AlAs$_{3}$In$_{3}$Sb (space group #25), lattice parameters set to In$_{3}$AlSbP$_{3}$ values; r2SCAN; average nearest-neighbor distance ⟨d$_{NN}$⟩ 2.514 Å; avg. NN distance at the As site (4 neighbors) 2.558 Å
GeIO$_{6}$Sc (space group #149), lattice parameters set to ScPbIO$_{6}$ values; HSE06; average nearest-neighbor distance ⟨d$_{NN}$⟩ 1.990 Å; avg. NN distance at the Ge site (6 neighbors) 2.545 Å
B3P2Bi (space group P3m1), on the lattice of B3P2Sb; r2SCAN; average nearest-neighbor distance ⟨d$_{NN}$⟩ 1.998 Å; avg. NN distance at the Bi site (4 neighbors) 2.219 Å
PtRb$_{2}$Se$_{2}$ (space group #71), lattice parameters set to Rb$_{2}$PtS$_{2}$ values; r2SCAN; average nearest-neighbor distance ⟨d$_{NN}$⟩ 2.821 Å; avg. NN distance at the Se site (2 neighbors) 2.459 Å
K4TlF5 (space group I4); r2SCAN (remark: doubtful: the cell's symmetry or starting geometry may have kept it from a lower structure); average nearest-neighbor distance ⟨d$_{NN}$⟩ 2.639 Å; unit-cell parameter c 5.374 Å
HfTaNbC2 (space group Imm2), +2% biaxial strain in the (001) plane, other dimensions held; r2SCAN; average nearest-neighbor distance ⟨d$_{NN}$⟩ 2.214 Å; smallest first-neighbour distance of tantalum 2.184 Å; d$_{max}$ from Ta to its first coordination shell 2.229 Å
Ge$_{2}$Nb$_{2}$TiY (space group #99), lattice parameters set to YScNb$_{2}$Ge$_{2}$ values; r2SCAN; average nearest-neighbor distance ⟨d$_{NN}$⟩ 2.811 Å; avg. NN distance at the Ti site (13 neighbors) 3.228 Å
Ni$_{2}$Si$_{2}$Zr (space group #139), lattice parameters set to TaNi$_{2}$Si$_{2}$ values; r2SCAN; average nearest-neighbor distance ⟨d$_{NN}$⟩ 2.335 Å; avg. NN distance at the Zr site (16 neighbors) 2.915 Å
H$_{2}$K$_{2}$Se (space group #15), lattice parameters set to K$_{2}$H$_{2}$Te values; HSE06; average nearest-neighbor distance ⟨d$_{NN}$⟩ 2.339 Å; avg. NN distance at the Se site (10 neighbors) 3.578 Å
I$_{3}$N$_{2}$RbSi$_{2}$ (space group #59), lattice parameters set to RbC$_{2}$N$_{2}$I$_{3}$ values; PBEsol; average nearest-neighbor distance ⟨d$_{NN}$⟩ 2.287 Å; mean radius of the first coordination shell around the silicon site 1.593 Å
La$_{6}$O$_{2}$Pb$_{3}$ (space group #139), lattice parameters set to La$_{6}$Sn$_{3}$O$_{2}$ values; r2SCAN; average nearest-neighbor distance ⟨d$_{NN}$⟩ 2.715 Å; mean radius of the first coordination shell around the lead site 3.440 Å
Ca$_{4}$SeTe$_{3}$ (space group #65), +3% uniaxial deformation along [010], cell otherwise fixed; r2SCAN; average nearest-neighbor distance ⟨d$_{NN}$⟩ 3.120 Å; smallest first-neighbour distance of tellurium 3.137 Å; d$_{max}$ from Te to its first coordination shell 3.294 Å
Au$_{3}$Pt (space group #12), +2.4% (001) biaxial strain, out-of-plane dimension fixed; r2SCAN; average nearest-neighbor distance ⟨d$_{NN}$⟩ 2.876 Å; smallest first-neighbour distance of platinum 2.885 Å; d$_{max}$ from Pt to its first coordination shell 3.010 Å
titanium monotelluride (space group #62), lattice parameters set to ZrTe values; PBEsol; average nearest-neighbor distance ⟨d$_{NN}$⟩ 2.782 Å; avg. NN distance at the Ti site (8 neighbors) 2.983 Å
Cs$_{2}$I$_{4}$Se (space group #139), +2.4% (001) biaxial strain, out-of-plane dimension fixed; r2SCAN; average nearest-neighbor distance ⟨d$_{NN}$⟩ 3.174 Å; smallest first-neighbour distance of selenium 2.838 Å; d$_{max}$ from Se to its first coordination shell 2.838 Å
Al$_{2}$As$_{4}$BGa (space group #156), lattice parameters set to GaAl$_{2}$BP$_{4}$ values; HSE06; average nearest-neighbor distance ⟨d$_{NN}$⟩ 2.229 Å; mean radius of the first coordination shell around the arsenic site 2.276 Å
Mg$_{3}$STe$_{2}$ (space group #9), +1.5% (001) biaxial strain, out-of-plane dimension fixed; r2SCAN; average nearest-neighbor distance ⟨d$_{NN}$⟩ 2.602 Å; smallest first-neighbour distance of magnesium 2.502 Å; d$_{max}$ from Mg to its first coordination shell 2.843 Å
delafossite copper indium oxide, +3.6% shear deformation between [11$\bar{2}$0] and [1$\bar{1}$00]; HSE06; average nearest-neighbor distance ⟨d$_{NN}$⟩ 1.919 Å; smallest first-neighbour distance of oxygen 1.838 Å; d$_{max}$ from O to its first coordination shell 1.838 Å
InAu2AsS4 (space group P1), on the lattice of InAu2AsSe4; PBEsol (remark: doubtful); average nearest-neighbor distance ⟨d$_{NN}$⟩ 2.319 Å
CsRb2InI6 (space group R3), on the lattice of CsRb2YI6; r2SCAN; average nearest-neighbor distance ⟨d$_{NN}$⟩ 3.195 Å; avg. NN distance at the In site (6 neighbors) 2.961 Å
wurtzite zinc sulfide (space group #186), -4.5% uniaxial deformation along [1$\bar{1}$00], cell otherwise fixed; r2SCAN; average nearest-neighbor distance ⟨d$_{NN}$⟩ 2.291 Å; smallest first-neighbour distance of sulfur 2.291 Å; d$_{max}$ from S to its first coordination shell 2.306 Å
Br$_{6}$CdInV (space group #149), lattice parameters set to InMnVBr$_{6}$ values; r2SCAN; average nearest-neighbor distance ⟨d$_{NN}$⟩ 2.659 Å; avg. NN distance at the Cd site (6 neighbors) 2.746 Å
zinc silicon nitride (space group #160), +4.5% shear deformation between [1$\bar{1}$00] and [0001]; r2SCAN; average nearest-neighbor distance ⟨d$_{NN}$⟩ 1.772 Å; smallest first-neighbour distance of zinc 1.932 Å; d$_{max}$ from Zn to its first coordination shell 2.112 Å
BaCdAsH (space group P4/nmm), on the lattice of BaMgAsH; PBEsol; average nearest-neighbor distance ⟨d$_{NN}$⟩ 2.700 Å; avg. NN distance at the Cd site (4 neighbors) 2.773 Å